Calculated properties

With DFT-PBEsol, we obtain for BaThSb2 [R-3m, no. 166] a bulk modulus of 49 GPa. With DFT-r2SCAN, we obtain for NbAu4 [I4/m] a bulk modulus of 174 GPa. With DFT-PBEsol, we obtain for Pd4NiAl5 [P4/mmm, no. 123] a bulk modulus of 172 GPa. Calculations on CsKPdH6 [F-43m, no. 216] with DFT-r2SCAN yield a bulk modulus of 14 GPa. Calculations on Ir2Cu2S5O [P1] with SevenNet-l3i5 (machine-learned potential) yield a bulk modulus of 76 GPa.